Calculated properties

rutile (titanium(IV) oxide), F–F defect pair (F_O–F_O), charge 0, spin 1, about C2 symmetry, nucleus: O with 3 Ti at 1.87 to 2.03 Å, 2.03 Å from the atom with the most spin, mean of 2 alike
functional: r2SCAN on HSE06 geometries
remark: the sign means little, as η is near 1
¹⁷O NQCC: 1.16 MHz

wurtzite ZnO in P63mc, Mn on Zn's site, charge 0, spin 5/2, about C3v symmetry, nucleus: O with 4 Zn at 1.97 to 1.98 Å, 4.97 Å from the atom with the most spin, mean of 9 alike
functional: r2SCAN on HSE06 geometries
¹⁷O NQCC: -0.11 MHz
Voronoi atomic spin population ρ: 0.002 electrons

cubic Y2O3 in Ia-3, Al on Y's site next to Si on Y's site, charge 0, spin 1/2, on the Y site with 6 O at a mean 2.28 Å and the Y site with 6 O at a mean 2.28 Å, about C1 symmetry, nucleus: O with 4 Y at 2.22 to 2.30 Å, 4.18 Å from the atom with the most spin
functional: HSE
remark: this charge is never the stable one; the sign means little, as η is near 1
¹⁷O NQCC: -0.76 MHz
asymmetry parameter η: 0.97

zirconium(IV) silicate in No. 141, F–Y defect pair (F_O–Y_Zr), charge +1, spin 1/2, about C1 symmetry, nucleus: O with 1 Si at 1.67 Å, 1 Zr at 2.20 Å and 1 Y at 2.62 Å, with the most spin
functional: r2SCAN on HSE06 geometries
¹⁷O NQCC: -6.71 MHz
Voronoi atomic spin population ρ: 0.437 electrons

HfZrO4 in Pc, Mg on Hf's site next to Sr on Hf's site, polar orthorhombic phase, Hf and Zr in alternate (001) planes, charge -1, spin 1/2, about C1 symmetry, nucleus: O with 1 O at 1.33 Å, 1 Mg at 2.04 Å, 1 Sr at 2.42 Å and 1 Zr at 2.50 Å, 1.33 Å from the atom with the most spin
functional: HSE
remark: this charge is never the stable one; the sign means little, as η is near 1
¹⁷O NQCC: -14.6 MHz
asymmetry parameter η: 1

HfSiO4 in I41/amd, La on Hf's site next to a vacancy of O, charge +2, spin 1/2, about C1 symmetry, nucleus: O with 1 Si at 1.65 Å and 2 Hf at 2.16 to 2.28 Å, 2.28 Å from the atom with the most spin
functional: r2SCAN on HSE06 geometries
remark: the defect's images may have set the spin's place
¹⁷O NQCC: 3.49 MHz
Voronoi atomic spin population ρ: 0.296 electrons

sinoite (disilicon dinitride oxide), N–O defect pair (N_O–O_N), charge +1, spin 1/2, about C1 symmetry, nucleus: O with 3 Si at 1.77 to 1.79 Å, part of the defect, 2.86 Å from the atom with the most spin
functional: r2SCAN on HSE06 geometries
¹⁷O NQCC: 6.32 MHz
Voronoi atomic spin population ρ: -0.003 electrons

ferroelectric orthorhombic hafnium dioxide, Sc–Ta defect pair (Sc_Hf–Ta_Hf), charge +1, spin 1/2, about C1 symmetry, nucleus: O with 2 Hf at 2.02 to 2.12 Å and 1 Sc at 2.14 Å, 2.67 Å from the atom with the most spin
functional: PBEsol on HSE06 geometries
remark: the electron may be partly the host's own; the sign means little, as η is near 1
¹⁷O NQCC: -0.73 MHz